First-principles data

* BaAu4Zn2 (I4/mmm): DFT-r2SCAN absorption cross section per unit volume of a small sphere in water from 400 to 700 nm 19 μm²/μm³, absorption cross section per unit volume of a small sphere in water from 700 to 1350 nm 5.3 μm²/μm³